First-principles data

## elementary step WCl$_6$* + SiCl$_3$* → WCl$_5$* + SiCl$_4$* on Si-terminated tetragonal WSi$_2$(112)
harmonic transition-state theory on RPBE//rev-vdW-DF2 results
remark: a lower path, on which other bonds change too, may exist; a much lower path may exist; DFT didn't follow the whole path; further bonds break past the saddle
log10 of the site-normalized forward rate constant in s⁻¹ at unit coverages, 200 °C: -23.6
log10 of the site-normalized forward rate constant in s⁻¹ at unit coverages, 300 °C: -17.4
log10 of the site-normalized forward rate constant in s⁻¹ at unit coverages, 400 °C: -13.0
log10 of the site-normalized backward rate constant in s⁻¹ at unit coverages, 300 °C: -13.9

## SiBr$_4$* dissociation to SiBr$_3$* + Br* over the hexagonal MoSi$_2$(10$\bar{1}$1) surface with Si termination
harmonic transition-state theory on RPBE//rev-vdW-DF2 results
remark: the surface itself rearranges; the reactant is unbound in this method, so this means little
log10(k$_1$/s⁻¹), forward step, T = 200 °C: 4.2
log10(k$_1$/s⁻¹), forward step, T = 300 °C: 5.7
log10(k$_1$/s⁻¹), forward step, T = 400 °C: 6.8

## reaction Rh(CH2CHCCH2)(Cp)* → Rh(Cp)* + CH2CHCCH2* on Rh(111)
harmonic transition-state theory on rev-vdW-DF2 results
remark: this method missed its lab check on barriers
log10(k$_1$/s⁻¹), forward step, T = 200 °C: 11.7
log10(k$_1$/s⁻¹), forward step, T = 300 °C: 11.9
log10(k$_1$/s⁻¹), forward step, T = 400 °C: 12.0
log10 of the site-normalized backward rate constant in s⁻¹ at unit coverages, 300 °C: 11.7

## CHCHCHCCHO(ads) → CCHCHCCHO(ads) + H(ads) on the Ir(111) surface
harmonic transition-state theory on RPBE//rev-vdW-DF2 results
log10(k$_1$/s⁻¹), forward step, T = 200 °C: 9.0
log10(k$_1$/s⁻¹), forward step, T = 300 °C: 9.8
log10(k$_1$/s⁻¹), forward step, T = 400 °C: 10.4
log10 of the site-normalized backward rate constant in s⁻¹ at unit coverages, 300 °C: 9.0